Relaxed structures from a DFT study of these cases:
- an O vacancy with added NH near the interface of orthorhombic HfO2(100) on amorphous SiO2
- an O vacancy near the interface of orthorhombic HfO2(100) on amorphous SiO2

They can include metastable forms and reference structures, such as a clean host or a free molecule. Learned potentials proposed many of the starting structures, and made any amorphous part.

A periodic cell (HHf50NO173Si37, charge +6), relaxed in r2SCAN:
262
Lattice="11.2608 0 0 0.0512 11.2991 0 0 0 25.829" pbc="T T T"
O 2.822 5.935 0.056
O 11.161 10.138 0.054
O 6.702 0.983 0.164
O 4.913 7.598 0.22
O 9.259 1.803 0.293
O 0.342 6.673 0.307
O 7.236 8.761 0.272
O 2.463 10.867 0.348
O 4.822 4.06 0.432
Hf 2.367 1.74 0.986
Hf 9.065 3.978 0.957
Hf 1.097 4.889 1.047
Hf 4.597 5.825 1.237
Hf 11.257 8.487 1.189
Hf 3.575 9.274 1.153
Hf 5.866 2.684 1.336
Hf 6.809 10.602 1.267
Hf 10.409 0.512 1.433
Hf 8.171 7.268 1.389
O 4.206 1.483 1.795
O 8.756 10.601 1.77
O 10.87 3.582 1.861
O 6.535 6.064 1.851
O 1.864 8.333 1.874
O 7.662 3.2 2.421
O 5.317 9.949 2.426
O 0.939 0.968 2.473
O 2.009 3.255 2.467
O 3.136 5.445 2.545
O 9.877 7.79 2.526
O 8.847 5.47 2.563
O 4.157 7.753 2.648
O 6.457 0.911 2.748
O 10.992 10.078 2.698
O 0.704 6.017 2.931
O 5.28 3.876 3.036
O 7.477 8.51 2.996
O 3.01 10.553 3.016
O 9.765 1.505 3.137
Hf 4.598 0.407 3.61
Hf 0.249 2.706 3.632
Hf 7.03 4.964 3.613
Hf 2.414 7.195 3.599
Hf 9.229 9.542 3.694
Hf 7.926 1.684 4.023
Hf 3.423 3.937 3.961
Hf 10.247 6.168 3.99
Hf 5.633 8.445 3.957
Hf 1.248 10.723 3.996
O 3.487 1.842 4.49
O 10.306 4.101 4.532
O 5.806 6.379 4.462
O 1.242 8.637 4.491
O 8.077 10.931 4.569
O 2.763 5.673 5.041
O 9.537 7.951 5.016
O 5.04 10.208 5.045
O 0.505 1.164 5.079
O 7.275 3.426 5.057
O 1.669 3.415 5.207
O 8.428 5.671 5.171
O 3.914 7.939 5.237
O 6.155 1.163 5.342
O 10.663 10.219 5.318
O 4.652 4.1 5.722
O 0.182 6.398 5.712
O 6.92 8.682 5.678
O 2.454 10.929 5.745
O 9.127 1.875 5.804
Hf 4.579 6.185 6.205
Hf 2.311 1.679 6.264
Hf 9.073 3.936 6.25
Hf 0.066 8.477 6.257
Hf 6.835 10.723 6.266
Hf 8.104 7.268 6.508
Hf 5.847 2.737 6.643
Hf 1.378 4.991 6.579
Hf 3.648 9.535 6.588
Hf 10.315 0.486 6.667
O 6.402 6.066 7.091
O 1.916 8.41 7.113
O 4.127 1.594 7.245
O 10.897 3.869 7.186
O 8.597 10.677 7.289
O 3.157 5.524 7.612
O 9.854 7.816 7.582
O 0.849 1.008 7.675
O 7.626 3.303 7.729
O 5.423 10.074 7.708
O 8.765 5.526 7.772
O 4.299 7.819 7.81
O 1.996 3.264 7.872
O 6.5 1.037 8.046
O 10.959 10.075 7.958
O 0.811 6.136 8.327
O 7.502 8.316 8.254
O 5.293 3.835 8.415
O 3.085 10.61 8.417
O 9.737 1.655 8.503
Hf 6.944 5.086 8.837
Hf 2.522 7.299 8.767
Hf 0.185 2.77 8.888
Hf 4.714 0.492 8.991
Hf 10.204 6.231 9.042
Hf 9.075 9.563 8.952
Hf 3.481 3.873 9.208
Hf 5.712 8.515 9.182
Hf 1.222 10.734 9.192
Hf 7.866 1.865 9.378
O 5.678 6.458 9.681
O 1.333 8.668 9.681
O 3.551 1.871 9.92
O 10.368 4.244 9.868
O 2.787 5.677 10.142
O 9.694 7.948 10.091
O 8.479 11.272 10.24
O 0.546 1.178 10.272
O 8.396 5.848 10.319
O 7.249 3.612 10.445
O 5.21 10.191 10.435
O 1.686 3.357 10.525
O 3.876 8.02 10.485
O 7.409 9.069 10.552
O 10.793 10.199 10.575
O 6.182 1.247 10.665
O 0.082 6.435 10.999
O 2.573 10.951 11.049
O 4.606 4.207 11.059
O 9.127 2.223 11.27
Hf 4.462 6.243 11.427
Hf 0.189 8.424 11.356
Hf 10.144 0.562 11.538
Hf 9.014 4.26 11.528
Hf 1.337 5.044 11.505
Hf 2.317 1.558 11.604
Hf 8.255 7.511 11.586
Hf 6.81 10.785 11.683
Hf 3.546 9.443 11.984
O 6.391 6.565 12.061
Hf 5.88 2.991 12.16
O 1.818 8.578 12.349
O 10.922 4.045 12.457
O 4.109 1.68 12.685
O 2.639 6.103 12.684
O 9.744 8.422 12.669
O 0.652 0.652 12.786
O 8.864 5.935 12.916
O 9.079 10.879 12.922
O 7.082 8.768 13.016
O 4.548 7.793 13.129
O 4.987 10.547 13.052
O 6.491 1.182 13.217
O 7.45 4.008 13.183
O 1.99 3.615 13.298
Si 6.121 7.529 13.41
O 4.768 3.945 13.638
N 1.762 0.504 13.661
Si 5.001 0.732 13.737
Si 9.575 9.595 13.818
Si 0.427 4.007 13.88
O 2.284 10.459 13.918
Si 7.861 5.357 14.104
O 0.642 5.585 14.247
Si 2.12 6.353 14.26
O 11.142 9.617 14.27
Si 3.366 3.909 14.389
O 6.713 6.484 14.516
H 1.417 0.813 14.578
O 11.071 2.85 14.725
O 1.974 7.848 14.799
Si 1.352 9.341 14.863
O 3.08 5.36 15.085
O 8.647 9.424 15.1
O 4.71 0.914 15.318
O 2.957 2.727 15.414
O 8.7 5.114 15.456
O 0.193 0.548 15.889
Si 10.932 2.05 16.125
Si 4.112 2.066 16.358
O 1.384 9.704 16.432
O 9.38 1.966 16.473
O 9.551 7.443 16.467
O 5.103 3.334 16.578
Si 8.946 8.94 16.63
Si 9.352 5.867 16.774
O 10.739 5.111 17.109
Si 0.251 10.69 17.065
O 0.58 2.802 17.206
O 10.096 9.923 17.222
O 7.475 3.278 17.521
O 7.561 9.017 17.463
O 3.597 1.556 17.806
Si 8.688 2.325 17.897
Si 5.987 3.72 17.888
Si 11.098 3.898 18.145
O 8.514 5.729 18.118
O 5.988 5.284 18.316
O 0.535 0.182 18.426
O 8.217 0.951 18.568
O 9.786 3.159 18.762
Si 6.921 8.912 18.969
O 5.484 2.778 19.092
Si 7.282 5.892 19.128
O 5.304 8.995 19.172
Si 4.148 1.905 19.331
O 0.847 4.316 19.289
O 7.28 7.444 19.528
O 1.294 6.899 19.616
O 0.591 9.381 19.773
Si 8.377 0.129 19.948
O 7.577 10.069 19.873
Si 0.237 10.935 19.923
O 4.535 0.541 20.081
O 9.954 11.073 20.247
Si 1.235 5.451 20.332
O 3.22 2.723 20.399
O 7.489 5.04 20.48
Si 1.452 8.249 20.49
O 2.987 8.739 20.54
Si 4.594 8.78 20.626
O 2.693 5.202 20.957
O 1.007 0.386 21.081
O 7.919 1.093 21.129
O 5.101 4.317 21.301
O 5.123 7.417 21.336
Si 3.561 3.946 21.44
O 0.175 5.495 21.562
Si 4.644 0.198 21.668
O 5.044 9.931 21.679
Si 6.607 4.616 21.765
O 0.783 8.011 21.96
O 3.248 0.449 22.413
Si 7.209 1.702 22.405
O 7.246 3.305 22.424
Si 1.661 0.595 22.525
O 5.705 1.119 22.46
Si 0.337 6.632 22.703
O 6.518 5.812 22.861
Si 5.458 7.027 22.865
O 3.267 3.701 23.031
O 1.339 2.048 23.186
O 10.27 6.636 23.618
O 4.079 6.659 23.625
O 1.218 10.797 23.634
O 8.044 1.29 23.746
O 1.554 6.302 23.707
O 6.126 8.249 23.713
Si 2.45 2.82 24.097
Si 2.775 6.908 24.551
O 3.353 1.78 24.973
Si 7.889 1.817 25.233
Si 10.135 6.313 25.195
O 2.605 8.397 25.192
Si 5.851 8.637 25.227
Si 1.128 10.983 25.215
O 1.82 3.497 25.502
O 10.659 4.687 25.529
O 7.393 3.315 25.628
O 5.179 10.05 25.669
O 0.584 1.15 25.767
O 8.614 5.758 25.797
O 9.648 7.853 25.826

A periodic cell (HHf50NO173Si37, charge +6), relaxed in r2SCAN:
262
Lattice="11.2608 0 0 0.0512 11.2991 0 0 0 25.829" pbc="T T T"
O 9.652 7.906 0.007
O 2.838 5.967 0.095
O 11.169 10.184 0.053
O 6.707 1.028 0.151
O 4.917 7.627 0.216
O 9.264 1.855 0.314
O 0.337 6.712 0.328
O 7.237 8.795 0.265
O 4.83 4.101 0.437
O 2.472 10.904 0.353
Hf 2.378 1.787 0.983
Hf 9.065 4.031 0.963
Hf 1.087 4.92 1.031
Hf 3.585 9.308 1.146
Hf 11.263 8.534 1.191
Hf 6.815 10.644 1.248
Hf 5.876 2.727 1.34
Hf 4.612 5.862 1.255
Hf 10.417 0.556 1.434
Hf 8.18 7.32 1.395
O 4.213 1.527 1.792
O 8.763 10.641 1.763
O 10.867 3.626 1.869
O 6.546 6.113 1.863
O 1.871 8.375 1.876
O 7.67 3.249 2.431
O 5.324 9.999 2.412
O 0.947 1.021 2.481
O 2.014 3.314 2.454
O 9.888 7.837 2.538
O 3.17 5.498 2.586
O 8.852 5.519 2.574
O 4.165 7.806 2.646
O 6.47 0.957 2.732
O 11.002 10.125 2.694
O 0.713 6.052 2.945
O 5.289 3.915 3.045
O 7.484 8.556 3.002
O 3.018 10.594 3.021
O 9.775 1.544 3.148
Hf 4.609 0.456 3.605
Hf 0.255 2.758 3.63
Hf 7.032 5.017 3.621
Hf 2.422 7.236 3.598
Hf 9.239 9.59 3.695
Hf 7.931 1.73 4.018
Hf 3.423 3.986 3.972
Hf 10.25 6.218 3.995
Hf 5.64 8.494 3.951
Hf 1.258 10.77 3.993
O 3.472 1.885 4.477
O 10.301 4.145 4.54
O 5.803 6.426 4.471
O 1.242 8.677 4.492
O 8.075 10.976 4.555
O 9.536 8.004 5.032
O 5.043 10.251 5.031
O 0.505 1.216 5.095
O 7.285 3.476 5.064
O 2.751 5.726 5.072
O 1.665 3.467 5.205
O 8.424 5.733 5.184
O 3.917 7.982 5.23
O 6.152 1.213 5.308
O 10.671 10.271 5.303
O 4.656 4.159 5.719
O 0.161 6.433 5.73
O 6.917 8.724 5.689
O 9.124 1.92 5.824
O 2.441 10.968 5.75
Hf 9.075 3.993 6.249
Hf 4.576 6.244 6.213
Hf 0.077 8.519 6.246
Hf 2.302 1.726 6.261
Hf 6.842 10.772 6.257
Hf 8.093 7.326 6.534
Hf 5.853 2.79 6.612
Hf 1.369 5.037 6.596
Hf 3.642 9.564 6.577
Hf 10.331 0.533 6.655
O 6.4 6.136 7.104
O 1.917 8.419 7.106
O 4.136 1.632 7.178
O 10.89 3.871 7.202
O 8.633 10.707 7.242
O 3.159 5.562 7.637
O 9.86 7.868 7.609
O 0.853 1.053 7.733
O 7.636 3.345 7.734
O 5.408 10.112 7.668
O 8.76 5.578 7.784
O 4.285 7.86 7.821
O 2.002 3.302 7.856
O 11.006 10.102 7.912
O 6.524 1.06 7.968
O 0.786 6.158 8.349
O 7.509 8.419 8.314
O 5.294 3.869 8.394
O 3.068 10.644 8.399
O 9.749 1.626 8.575
Hf 2.513 7.349 8.793
Hf 4.731 0.527 8.893
Hf 0.186 2.805 8.898
Hf 6.934 5.141 8.854
Hf 9.19 9.581 8.878
Hf 10.172 6.271 9.085
Hf 3.477 3.977 9.178
Hf 5.69 8.567 9.225
Hf 1.247 10.753 9.228
Hf 7.835 1.921 9.33
O 5.657 6.488 9.692
O 1.288 8.693 9.672
O 3.555 1.9 9.828
O 10.319 4.246 9.859
O 9.608 7.989 10.141
O 2.743 5.736 10.162
O 8.373 11.205 10.168
O 8.375 5.867 10.346
O 5.163 10.326 10.324
O 0.528 1.218 10.442
O 7.2 3.667 10.425
O 1.684 3.42 10.465
O 3.876 8.079 10.523
O 10.756 10.207 10.503
O 6.142 1.331 10.584
O 7.123 8.957 10.804
O 11.285 6.428 11.02
O 4.537 4.193 11.056
O 2.494 10.937 11.076
O 8.97 2.203 11.227
Hf 9.99 0.55 11.409
Hf 4.437 6.287 11.431
Hf 0.137 8.424 11.371
Hf 2.419 1.636 11.454
Hf 8.973 4.254 11.519
Hf 1.306 5.062 11.533
Hf 6.704 10.857 11.576
Hf 8.19 7.487 11.715
Hf 5.873 2.998 12.136
O 6.349 6.373 12.129
Hf 3.451 9.449 12.165
O 1.797 8.392 12.307
O 10.89 3.888 12.406
O 3.991 1.489 12.731
O 2.695 5.974 12.714
O 9.765 8.376 12.716
O 9.126 10.825 12.874
O 8.824 5.84 12.957
O 5.13 10.453 13.037
O 6.444 1.185 13.133
O 0.107 0.66 13.236
O 7.466 3.874 13.192
O 4.556 7.703 13.165
O 1.956 3.467 13.263
O 7.207 8.403 13.33
N 1.311 0.832 13.359
Si 6.092 7.286 13.528
O 4.718 3.768 13.64
Si 5.014 0.638 13.743
Si 0.386 3.892 13.832
Si 9.697 9.598 13.827
O 2.588 10.168 13.966
Si 7.843 5.207 14.145
O 0.62 5.49 14.07
O 0.044 9.585 14.167
Si 2.114 6.215 14.264
H 1.568 0.829 14.369
Si 3.313 3.734 14.384
O 6.568 6.147 14.603
O 11.062 2.832 14.806
O 1.943 7.669 14.836
Si 1.531 9.25 14.81
O 2.98 5.155 15.111
O 8.825 9.543 15.152
O 4.806 0.841 15.331
O 2.922 2.517 15.38
O 8.757 5.038 15.456
O 0.304 0.492 15.925
Si 10.963 1.957 16.177
Si 4.122 1.963 16.348
O 9.561 7.42 16.419
O 1.486 9.597 16.388
O 9.404 1.809 16.5
O 5.016 3.312 16.536
Si 9.384 5.846 16.75
Si 9.056 8.951 16.651
O 10.771 5.094 17.104
Si 0.412 10.598 17.059
O 0.552 2.74 17.285
O 7.437 3.251 17.339
O 10.246 9.853 17.293
O 7.661 9.045 17.474
O 3.65 1.469 17.812
Si 8.619 2.299 17.834
Si 5.972 3.716 17.793
O 8.533 5.714 18.089
Si 11.046 3.874 18.157
O 6.004 5.277 18.231
O 0.806 0.029 18.425
O 8.027 1.008 18.578
O 9.685 3.167 18.708
O 5.506 2.802 19.035
Si 6.991 8.928 18.967
Si 7.281 5.88 19.073
O 5.375 9.061 19.177
Si 4.198 1.898 19.316
O 0.744 4.3 19.342
O 7.278 7.429 19.485
O 1.246 6.901 19.638
Si 8.39 0.171 19.912
O 0.472 9.356 19.949
O 7.703 10.04 19.893
Si 0.296 10.946 19.903
O 9.969 0.003 20.017
O 4.633 0.575 20.111
Si 1.186 5.448 20.346
O 3.235 2.716 20.354
O 7.47 5.035 20.431
O 2.992 8.762 20.423
Si 1.463 8.244 20.515
Si 4.599 8.809 20.593
O 2.66 5.185 20.929
O 1.024 0.402 21.087
O 7.968 1.044 21.174
O 5.085 4.332 21.25
O 5.104 7.44 21.316
Si 3.55 3.941 21.401
O 0.163 5.5 21.606
Si 4.672 0.215 21.695
Si 6.59 4.619 21.72
O 5.001 9.934 21.694
O 0.941 7.969 22.038
O 3.269 0.515 22.409
Si 7.24 1.702 22.412
O 7.229 3.305 22.375
Si 1.677 0.628 22.524
O 5.751 1.085 22.516
O 6.498 5.817 22.817
Si 0.38 6.617 22.751
Si 5.447 7.042 22.843
O 3.281 3.703 22.999
O 1.337 2.078 23.186
O 4.07 6.683 23.616
O 10.298 6.695 23.64
O 1.246 10.831 23.64
O 6.131 8.248 23.705
O 8.095 1.353 23.758
O 1.562 6.228 23.777
Si 2.456 2.853 24.085
Si 2.783 6.912 24.57
O 3.357 1.819 24.971
Si 7.902 1.868 25.241
Si 10.138 6.362 25.212
O 2.598 8.41 25.19
Si 5.855 8.658 25.215
Si 1.14 11.024 25.218
O 1.827 3.541 25.488
O 10.655 4.727 25.533
O 7.399 3.364 25.636
O 5.183 10.075 25.648
O 0.593 1.191 25.771
O 8.614 5.811 25.805

A periodic cell (HHf50NO173Si37, charge +4), relaxed in HSE06:
262
Lattice="11.2608 0 0 0.0512 11.2991 0 0 0 25.829" pbc="T T T"
O 9.618 7.925 0.012
O 11.158 10.192 0.047
O 6.709 1.022 0.16
O 2.83 5.98 0.16
O 4.916 7.625 0.201
O 9.261 1.841 0.301
O 0.297 6.698 0.334
O 7.218 8.793 0.269
O 2.439 10.882 0.397
O 4.841 4.072 0.472
Hf 2.419 1.784 0.912
Hf 9.072 4.043 0.927
Hf 1.062 4.886 0.9
Hf 3.529 9.238 1.044
Hf 4.603 5.847 1.222
Hf 11.241 8.521 1.16
Hf 6.803 10.629 1.247
Hf 10.427 0.55 1.425
Hf 5.891 2.72 1.357
Hf 8.181 7.321 1.383
O 4.226 1.528 1.804
O 8.758 10.64 1.775
O 10.86 3.64 1.859
O 6.53 6.118 1.887
O 1.836 8.377 1.907
O 2.027 3.338 2.436
O 7.688 3.256 2.434
O 5.325 10.013 2.422
O 0.942 1.034 2.484
O 9.888 7.84 2.543
O 8.852 5.525 2.575
O 4.154 7.839 2.623
O 6.488 0.951 2.74
O 3.287 5.516 2.671
O 10.998 10.128 2.69
O 0.741 6.046 2.961
O 7.482 8.569 3.001
O 9.782 1.551 3.146
O 5.323 3.849 3.1
O 3.016 10.618 3.074
Hf 4.596 0.449 3.578
Hf 0.277 2.765 3.584
Hf 7.027 5.015 3.605
Hf 2.414 7.234 3.56
Hf 9.235 9.589 3.674
Hf 5.624 8.501 3.922
Hf 7.939 1.733 4.003
Hf 3.432 3.976 3.968
Hf 10.268 6.209 3.968
Hf 1.257 10.773 3.975
O 3.478 1.877 4.502
O 10.316 4.145 4.547
O 5.816 6.435 4.488
O 1.254 8.679 4.517
O 8.098 10.986 4.569
O 9.549 8.002 5.032
O 5.054 10.255 5.037
O 0.512 1.224 5.098
O 7.306 3.479 5.077
O 2.749 5.732 5.103
O 1.672 3.469 5.205
O 8.432 5.734 5.184
O 3.931 7.988 5.227
O 6.174 1.219 5.319
O 10.671 10.271 5.302
O 4.665 4.17 5.733
O 0.151 6.428 5.743
O 6.931 8.732 5.682
O 9.137 1.928 5.835
O 2.426 10.97 5.773
Hf 2.303 1.722 6.241
Hf 9.088 3.996 6.228
Hf 4.577 6.246 6.191
Hf 0.086 8.511 6.221
Hf 6.849 10.768 6.235
Hf 8.096 7.325 6.511
Hf 10.341 0.53 6.629
Hf 5.866 2.795 6.598
Hf 1.377 5.04 6.584
Hf 3.64 9.564 6.557
O 6.401 6.151 7.117
O 1.92 8.418 7.119
O 4.141 1.653 7.182
O 10.89 3.878 7.223
O 8.637 10.722 7.253
O 9.855 7.878 7.615
O 0.844 1.064 7.742
O 7.643 3.357 7.744
O 3.164 5.567 7.655
O 5.403 10.122 7.658
O 8.762 5.586 7.785
O 4.282 7.872 7.826
O 2.003 3.309 7.857
O 11.017 10.105 7.899
O 6.528 1.072 7.97
O 7.51 8.435 8.315
O 5.304 3.877 8.399
O 0.789 6.164 8.355
O 3.068 10.657 8.399
O 9.753 1.627 8.61
Hf 6.935 5.15 8.843
Hf 2.514 7.348 8.785
Hf 9.203 9.574 8.848
Hf 4.727 0.535 8.859
Hf 0.189 2.806 8.889
Hf 10.173 6.273 9.078
Hf 3.481 3.983 9.165
Hf 5.689 8.574 9.211
Hf 1.246 10.749 9.212
Hf 7.834 1.931 9.319
O 5.659 6.498 9.7
O 1.296 8.698 9.679
O 3.56 1.902 9.828
O 10.342 4.257 9.884
O 9.606 7.991 10.147
O 2.746 5.734 10.172
O 8.366 11.205 10.184
O 8.384 5.87 10.348
O 5.179 10.344 10.29
O 7.212 3.676 10.431
O 0.536 1.21 10.453
O 1.692 3.415 10.468
O 3.881 8.086 10.537
O 10.756 10.208 10.482
O 6.144 1.353 10.578
O 7.103 8.954 10.821
O 0.031 6.433 11.019
O 4.546 4.199 11.051
O 2.493 10.928 11.095
O 8.974 2.216 11.236
Hf 9.976 0.549 11.378
Hf 2.429 1.623 11.435
Hf 4.439 6.293 11.422
Hf 0.132 8.425 11.354
Hf 8.981 4.26 11.519
Hf 1.302 5.056 11.527
Hf 6.68 10.864 11.546
Hf 8.187 7.493 11.716
Hf 5.884 3.005 12.114
O 6.352 6.366 12.131
Hf 3.427 9.434 12.203
O 1.773 8.386 12.326
O 10.894 3.904 12.439
O 3.98 1.48 12.733
O 2.68 5.969 12.719
O 9.772 8.386 12.716
O 9.195 10.838 12.891
O 8.82 5.846 12.957
O 5.131 10.457 13.023
O 6.439 1.187 13.115
O 7.473 3.877 13.191
O 4.56 7.687 13.169
O 0.1 0.716 13.259
O 1.955 3.477 13.277
O 7.209 8.383 13.343
N 1.283 0.871 13.368
Si 6.093 7.271 13.527
O 4.717 3.756 13.624
Si 5.016 0.64 13.729
Si 9.727 9.597 13.836
Si 0.396 3.899 13.859
O 2.62 10.12 13.996
Si 7.843 5.209 14.141
O 0.626 5.487 14.12
O 0.062 9.576 14.196
Si 2.121 6.205 14.273
H 1.568 0.806 14.369
Si 3.323 3.731 14.377
O 6.561 6.133 14.601
O 11.088 2.837 14.839
Si 1.55 9.231 14.83
O 1.951 7.649 14.863
O 3.004 5.15 15.108
O 8.834 9.529 15.145
O 4.821 0.843 15.317
O 2.936 2.513 15.371
O 8.754 5.05 15.452
O 0.332 0.497 15.956
Si 10.978 1.955 16.209
Si 4.138 1.963 16.335
O 9.549 7.414 16.433
O 1.5 9.589 16.404
O 9.418 1.79 16.513
O 5.021 3.317 16.516
Si 9.05 8.946 16.651
Si 9.375 5.842 16.76
O 10.759 5.084 17.11
Si 0.423 10.583 17.077
O 0.543 2.744 17.324
O 7.435 3.231 17.3
O 10.252 9.841 17.272
O 7.654 9.054 17.466
O 3.667 1.463 17.79
Si 8.607 2.287 17.83
Si 5.981 3.714 17.774
O 8.53 5.689 18.092
Si 11.02 3.879 18.183
O 6.018 5.27 18.214
O 0.857 11.287 18.451
O 7.998 1.014 18.581
O 9.658 3.162 18.706
O 5.513 2.794 19.002
Si 6.972 8.913 18.96
Si 7.283 5.875 19.079
O 5.355 9.009 19.168
Si 4.214 1.887 19.299
O 0.682 4.31 19.384
O 7.287 7.424 19.467
O 1.237 6.881 19.679
Si 8.364 0.161 19.907
O 7.66 10.043 19.877
Si 0.265 10.91 19.924
O 0.437 9.326 19.992
O 9.987 11.269 19.96
O 4.666 0.564 20.072
O 3.249 2.698 20.325
O 7.457 5.032 20.433
Si 1.165 5.436 20.399
O 2.973 8.759 20.403
Si 1.452 8.229 20.548
Si 4.576 8.775 20.593
O 2.638 5.129 20.942
O 0.938 0.396 21.112
O 7.973 1.027 21.181
O 5.077 4.322 21.207
O 5.06 7.42 21.335
Si 3.554 3.905 21.403
Si 4.654 0.192 21.657
Si 6.565 4.615 21.716
O 0.16 5.498 21.663
O 5 9.919 21.658
O 0.965 7.949 22.072
O 3.232 0.475 22.311
Si 7.215 1.688 22.403
O 7.201 3.289 22.351
Si 1.658 0.632 22.519
O 5.732 1.063 22.481
O 6.456 5.796 22.818
Si 0.388 6.617 22.806
Si 5.402 7.02 22.861
O 3.34 3.633 22.992
O 1.346 2.093 23.145
O 1.246 10.845 23.648
O 4.051 6.666 23.665
O 10.292 6.718 23.667
O 6.117 8.231 23.698
O 8.059 1.346 23.754
O 1.554 6.223 23.842
Si 2.491 2.799 24.081
Si 2.773 6.926 24.636
O 3.303 1.7 24.933
Si 7.897 1.858 25.242
Si 10.11 6.374 25.241
O 2.601 8.445 25.173
Si 5.853 8.658 25.203
Si 1.144 11.027 25.224
O 1.864 3.522 25.461
O 10.611 4.718 25.493
O 7.404 3.352 25.633
O 5.187 10.072 25.638
O 0.587 1.187 25.78
O 8.58 5.826 25.814
